Calculated properties

## BaBi2O4 (R-3m, #166)
r²SCAN+D3(BJ) results
directionally averaged hole effective mass (harmonic mean): 1.268 m_e

## Ba2PdAu3Zn4 (P-4m2, #115), neutral V_Au defect (5-fold site), simulation box of 30 atoms
BEEF-vdW results
DOS near E_F (about ±0.4 eV): 0.446 states/eV per atom

## Cd2Ge2PBi3 (C2)
PET-OMat-S (machine-learned potential) results
bulk modulus: 38 GPa

## Mg2Rh3Ge2 (R-3m, #166)
PBEsol results
remark: without LO-TO splitting
top zone-centre optical mode: 305 cm-1

## Ag6InSn (P-6m2, #187), Bi_Sn defect, 1 out of 6
optPBE-vdW results
energy of substitution: 0.3 eV

## CsRb2TaS2Se2 (Fmm2, #42)
MS0 results
directionally averaged hole effective mass (harmonic mean): 1.715 m_e
energy of mixing ΔE_mix (reference states: Rb3TaS2Se2 and Cs3TaS2Se2, both in space group Fmm2): -6.861 meV/atom

## (11-20)-oriented La2Ni2GeSi surface (P-6m2, #187), slab thickness = 6.1 Å
r²SCAN results
surface energy per unit area: 1.4 J/m2

## (110)-oriented LaSO surface (Cmce, #64), slab thickness = 5.4 Å
HSE06@PBE results
conduction band minimum below the vacuum level: 1.4 eV

## Sr8MgIn2 (Immm, #71)
r²SCAN+D3(BJ) results
formation energy: -0.2 eV per atom

## Mg4AgGa5 (P4/mmm, #123)
SevenNet-0 (machine-learned potential) results
volume per atom: 19 Å3/atom

## Sr2BiNbO6 (R3, #146), neutral O_i defect, simulation box of 30 atoms
RS-DDH results
calculated gap between the highest occupied and lowest unoccupied levels: 1.778 eV

## W4Ni3 (P1), Mo substituting for W (site 2 of 4), 1 in 16
HSE06 results
DOS near E_F (about ±0.4 eV): 0.618 states/eV per atom